Crystal  Symmetry  Method  Result
C10H8CoN14  C2/c  r2SCAN+rVV10  layer thickness between outermost nuclei 9.60 Å; layer spacing in the crystal 6.31 Å; shortest contact between layers 2.06 Å
Sr2Ni2Si  R-3m  r2SCAN+rVV10  layer thickness between outermost nuclei 4.92 Å; layer strain when freed 0.5 %; layer spacing in the crystal 9.01 Å; shortest contact between layers 4.00 Å
KGeH  P21/m  r2SCAN+rVV10  layer thickness between outermost nuclei 3.93 Å; layer spacing in the crystal 6.33 Å; shortest contact between layers 3.65 Å
InBi  P4/nmm  r2SCAN+rVV10  layer thickness between outermost nuclei 3.90 Å; layer strain when freed -5.3 %; layer spacing in the crystal 5.16 Å; shortest contact between layers 3.70 Å
KNbH2Cl8  P-1  r2SCAN+rVV10  layer thickness between outermost nuclei 5.81 Å; layer spacing in the crystal 6.56 Å; shortest contact between layers 3.23 Å
ordered HfSe1.5S0.5  Pmn21  r2SCAN+rVV10  layer thickness between outermost nuclei 3.16 Å; layer strain when freed 0.0 %; layer spacing in the crystal 6.23 Å; shortest contact between layers 3.75 Å
Ba2Ni2Ge  R-3m  r2SCAN+rVV10  layer thickness between outermost nuclei 5.11 Å; layer strain when freed 0.5 %; layer spacing in the crystal 9.20 Å; shortest contact between layers 3.99 Å
Ba2Cu2Ga  R-3m  r2SCAN+rVV10  layer thickness between outermost nuclei 5.23 Å; layer strain when freed 0.9 %; layer spacing in the crystal 9.42 Å; shortest contact between layers 4.05 Å
ZrVTe4  P2/m  r2SCAN+rVV10  layer thickness between outermost nuclei 3.62 Å; layer spacing in the crystal 6.63 Å; shortest contact between layers 3.84 Å
MgCd2Cl6  C2/m  r2SCAN+rVV10  layer thickness between outermost nuclei 2.93 Å; layer strain when freed -0.2 %; layer spacing in the crystal 5.84 Å; shortest contact between layers 3.64 Å
C4H6O6Zn  P21/c  r2SCAN+rVV10  layer thickness between outermost nuclei 4.25 Å; layer spacing in the crystal 5.08 Å; shortest contact between layers 1.61 Å
ordered SnSe0.5S1.5  Cm  r2SCAN+rVV10  layer thickness between outermost nuclei 3.07 Å; layer strain when freed -0.2 %; layer spacing in the crystal 6.05 Å; shortest contact between layers 3.67 Å
KHgCoCl6  C2  r2SCAN+U+rVV10  layer thickness between outermost nuclei 5.38 Å; layer spacing in the crystal 7.87 Å; shortest contact between layers 3.28 Å
Ni(AsF6)2  P-1  r2SCAN+U+rVV10  layer thickness between outermost nuclei 6.83 Å; layer spacing in the crystal 7.93 Å; shortest contact between layers 2.82 Å
TiNbSe4  P2/m  r2SCAN+rVV10  layer thickness between outermost nuclei 3.21 Å; layer strain when freed 0.0 %; layer spacing in the crystal 6.37 Å; shortest contact between layers 3.74 Å
ZnNiTe  R3m  r2SCAN+rVV10  layer thickness between outermost nuclei 4.98 Å; layer strain when freed 0.0 %; layer spacing in the crystal 8.22 Å; shortest contact between layers 3.98 Å
MgIn2Se4  R-3m  r2SCAN+rVV10  layer thickness between outermost nuclei 10.15 Å; layer strain when freed -0.2 %; layer spacing in the crystal 13.27 Å; shortest contact between layers 3.92 Å
ZnAu2F8  C2/m  r2SCAN+rVV10  layer thickness between outermost nuclei 2.76 Å; layer spacing in the crystal 5.16 Å; shortest contact between layers 2.63 Å
BaSrMgPd  R3m  r2SCAN+rVV10  layer thickness between outermost nuclei 4.37 Å; layer strain when freed -0.2 %; layer spacing in the crystal 8.28 Å; shortest contact between layers 4.69 Å
AgFe2Br6Cl2  P-1  r2SCAN+U+rVV10  layer thickness between outermost nuclei 9.10 Å; layer spacing in the crystal 9.15 Å; shortest contact between layers 3.64 Å
C8H10Cd2N4O10S  P-1  r2SCAN+rVV10  layer thickness between outermost nuclei 9.14 Å; layer spacing in the crystal 8.50 Å; shortest contact between layers 1.72 Å
Fe(OH)Br  C2/m  r2SCAN+U+rVV10  layer thickness between outermost nuclei 3.75 Å; layer spacing in the crystal 5.54 Å; shortest contact between layers 2.72 Å
GeVTe4  Cmc21  r2SCAN+rVV10  layer thickness between outermost nuclei 7.02 Å; layer spacing in the crystal 7.94 Å; shortest contact between layers 3.69 Å
TiCl3  C2/c  r2SCAN+U+rVV10  layer thickness between outermost nuclei 2.82 Å; layer spacing in the crystal 5.81 Å; shortest contact between layers 3.62 Å